Calculated properties

Task: estimate the r²SCAN result for Ag2MgGeS4 [I-4, #82].
Answer: V/N 22.4 Å³/atom